DFT results

r2SCAN ΔSCF on r2SCAN+rVV10 geometries run on hydroxylated α-cristobalite SiO2(101) (single silanols, 4.9 OH/nm²), O atom (in F4HOW; bonded to H and W; donating an H bond to O) of the adsorbed product of the step O-WF5* + H2O → O-WF4(OH)* + HF (earlier: WF6 binds at O-H and loses F as HF), θ = 0.61 nm⁻² (remark: its lab check passed, but had no case like this; the product may have lower forms) finished: O 1s XPS binding energy referred to the vacuum level of the surface before adsorption and calibrated to a single measured peak = 538.36 eV, E_B(O 1s) − E_B(substrate O 1s) = 0.39 eV, initial-state contribution to the substrate-referenced oxygen 1s binding-energy shift = 1.09 eV, O 1s core-level shift from the substrate line (final-state part only) = -0.70 eV